DFT results

compound & functional & remark & added thickness [Å] & relative energy per cation (crystalline oxide = 0) [eV] \\
\hline
NaO_x-inserted amorphous SiO$_2$/HfO$_2$ & r²SCAN & a learned potential made the glass & 1.55 & -1.29 \\
amorphous SiO2/HfO2 with an oxide layer of 75% Sr and 25% P & r²SCAN & a learned potential made the glass & 2.81 & -1.30 \\
(W,Ti)O$_x$-inserted amorphous SiO$_2$/HfO$_2$ (inserted cations: 75% W, 25% Ti) & r²SCAN & a learned potential made the glass & 3.91 & 0.129 \\
(Zr,Ge)O$_x$-inserted amorphous SiO$_2$/HfO$_2$ (inserted cations: 75% Zr, 25% Ge) & r²SCAN & a learned potential made the glass & 2.65 & 0.347 \\
(Ga,Ba)O$_x$-inserted amorphous SiO$_2$/HfO$_2$ (inserted cations: 75% Ga, 25% Ba) & r²SCAN & a learned potential made the glass & 2.32 & -0.302 \\
(La,Y)O$_x$-inserted amorphous SiO$_2$/HfO$_2$ (inserted cations: 50% La, 50% Y) & r²SCAN & a learned potential made the glass & 2.78 & -0.273 \\
amorphous SiO2/HfO2 with an oxide layer of Al & r²SCAN & a learned potential made the glass & 1.96 & 0.407 \\
(Gd,Po)O$_x$-inserted amorphous SiO$_2$/HfO$_2$ (inserted cations: 50% Gd, 50% Po) & r²SCAN & a learned potential made the glass & 2.88 & -0.103 \\
amorphous SiO2/HfO2 with an oxide layer of 75% Mg and 25% La & r²SCAN & a learned potential made the glass & 1.83 & -0.135 \\
(P,Nb)O$_x$-inserted amorphous SiO$_2$/HfO$_2$ (inserted cations: 75% P, 25% Nb) & r²SCAN & a learned potential made the glass & 3.74 & -0.552 \\
TaO_x-inserted amorphous SiO$_2$/HfO$_2$ & r²SCAN & a learned potential made the glass & 3.31 & 0.171 \\
(Te,Zr)O$_x$-inserted amorphous SiO$_2$/HfO$_2$ (inserted cations: 75% Te, 25% Zr) & r²SCAN & a learned potential made the glass & 3.36 & -0.151 \\